Task: estimate the HSE06 on r2SCAN geometries result for an O atom (bonded to 1 In, 1 Ga and 1 Zn at 1.82 to 2.15 Å) in reduced-density amorphous InGaZnO$_{4}$ (ρ = 5.53 g cm⁻³) (defect-free quenched configuration #4) (remark: such values missed their lab check; a learned potential made the glass).
Answer: ¹⁷O QCC (C_Q) 6.08 MHz